Task: estimate the r2SCAN result for rs-GaN with 4.17 cation% Zn and 4.17 cation% Ti (stress-free, one quasi-random Ga44Zn2Ti2N48 cell) (remark: the same calculation in r2SCAN+rVV10 missed its lab check).
Answer: energy relative to the wurtzite phase 868.0 meV per formula unit

Q: What does transition-state theory on optB88-vdW//r²SCAN+rVV10 give for the reaction [C2H5O]* + MoCl5 → Cl* + [C2H5O]MoCl4 at a full inhibitor layer of ethanol (bound by EtOH + OH* → C2H5O* + H2O; 5.6 per nm²), less one molecule per cell, on Cu₂O(100) with 5.6 bridging OH/nm² (model of native copper oxide) (1.43 nm² cell, gas at 10 Pa) (remark: not checked against measurements; in the adsorbed product the ligand only bridges to the surface; other bonds change too; with estimated vibrations)?
A: The Arrhenius activation energy of desorption of the gaseous product (400 °C) is 0.83 eV and the log10 of the rate constant of desorption of the gaseous product in s⁻¹ (400 °C) is 12.8.

Task: estimate the r2SCAN result for an O atom (of a hydroxyl; neighbours Ga at 1.88 Å (which has 4 O), Zn at 2.09 Å (4 O), Zn at 2.12 Å (5 O); H at 0.976 Å; 0.98 Å from the defect) at interstitial H (charge +1; as a hydroxyl; nearest metals Ga at 2.3 Å, Zn at 2.6 Å, Zn at 2.7 Å, Ga at 2.9 Å and In at 3.1 Å) in low-density amorphous structure of InGaZnO₄ at 5.53 grams per cubic centimetre (remark: such values missed their lab check; a learned potential made the glass).
Answer: quadrupole coupling C_Q of ¹⁷O -5.98 MHz and field-gradient asymmetry η 0.73

Task: estimate the HSE06 result for interstitial H near the interface of amorphous Al2O3 on amorphous InGa3Zn2O8 (1.9 Å into the amorphous Al2O3 from interface 1, bonded to 1 O at charge +1, bonded to 1 Ga at charge -1) (remark: one site in one model; the H stays a proton, with its electrons on the stack's own atoms; its depth differs with its charge; this method missed its lab check).
Answer: effective correlation energy U (charge 0) -0.73 eV

Task: estimate the r2SCAN result for a Cr dopant on a Ge site (Cr_Ge) in zinc-blende Ge₀.₅Si₀.₅ in F4̄3m.
Answer: distance from the Cr atom to its nearest neighbour, Si (charge 0) 2.40 Å, displacement of the Cr atom from the lattice site (charge 0) 0.15 Å, distance from the Cr atom to its nearest neighbour, Si (charge -1) 2.38 Å and displacement of the Cr atom from the lattice site (charge -1) 0.09 Å

Q: What does detailed balance with unit sticking on optB88-vdW//rev-vdW-DF2 give for AlCl adsorbed on Al/Rh-terminated RhAl(110) (remark: the same calculation in rev-vdW-DF2 missed its lab check on binding energies)?
A: The log10 of the desorption rate constant in s⁻¹ (200 °C) is -14.9, the log10 of the desorption rate constant in s⁻¹ (300 °C) is -9.6 and the log10 of the desorption rate constant in s⁻¹ (400 °C) is -5.9.

Task: estimate the CCSD(T)//ωB97X-D3(BJ) result for the gas-phase dissociative electron attachment e⁻ + Al(OH)2 → Al(OH) + OH⁻ (remark: not checked against measurements).
Answer: thermochemical threshold energy at 0 K 1.58 eV

Task: estimate the r2SCAN result for an O atom (bonded to 1 In and 2 Zn; 3.42 Å from the defect) at interstitial H (charge +1; as a hydroxyl; nearest metals Zn at 2.5 Å, Zn at 2.6 Å, In at 2.7 Å, In at 2.8 Å and Ga at 2.9 Å) in amorphous In-Ga-Zn-O (In:Ga:Zn = 1:1:2) (remark: not checked against measurements; a learned potential made the glass; includes a lasting rearrangement of the glass; without the cell's charged background, about 0.2 eV higher per unit of positive charge; with the core hole its sign may differ).
Answer: initial-state O 1s binding-energy shift (relative to its element's mean in the defect-free film) -0.28 eV and initial-state O 1s binding-energy shift (relative to the same atom without the defect) -0.08 eV